Simulation summary

1. HfAuAl (space group R3m): r2SCAN heat of formation -0.6 eV per atom
2. Ce$_2$Rh$_3$PtSi$_4$ (space group Ibam): r2SCAN largest atomic magnetic moment 0.77 Bohr magnetons, saturation magnetisation μ_0M_s 0.00 T, modulus of the electron spin polarization P(E$_F$) 6 %, energy change from FM to the most stable non-FM ordering -10 meV per magnetic atom
3. Cu$_5$F$_{14}$ (space group P$\bar{1}$), transition: Curie: PBE force theorem, Monte Carlo Curie temperature from the magnetic force theorem 281 K
4. BiGa(BO$_3$)$_2$ (space group R$\bar{3}$): r2SCAN incompressibility 168 GPa
5. KGaGe$_2$Se$_6$ (space group P1): r2SCAN heat of formation -0.7 eV per atom
6. Y2Ir3Al (space group R-3m): r2SCAN net spin moment 0.0 Bohr magnetons per atom
7. Ta$_3$Co$_2$B$_3$Te (space group C2/m): r2SCAN+rVV10 theoretical density 11.44 g/cm^3, formation energy ΔE$_{cp}$ relative to the most competing phases 91 meV/atom, E$_{coh}$ per atom 6.82 eV per atom, density of states at the Fermi level 0.36 per eV per atom
8. Ca$_2$CuO$_2$Cl (space group R$\bar{3}$m): r2SCAN theoretical density 3.24 g/cm^3, formation energy ΔE$_{cp}$ relative to the most competing phases 2 meV/atom, E$_{coh}$ per atom 4.94 eV per atom
9. PaO2F (space group Cmcm): r2SCAN+rVV10 theoretical density 7.97 g/cm^3, formation energy ΔE$_{cp}$ relative to the most competing phases 59 meV/atom, E$_{coh}$ per atom 7.22 eV per atom
10. Ge3O4F4 (space group Cm): r2SCAN+rVV10 theoretical density 4.64 g/cm^3, formation energy ΔE$_{cp}$ relative to the most competing phases 40 meV/atom, E$_{coh}$ per atom 4.64 eV per atom
11. IrOF$_4$ (space group C2/c): HSE06+D3 calculated energy gap 1.9 eV
12. TlBaBO$_3$ (space group P$\bar{3}$m1): r2SCAN calculated energy gap 2.7 eV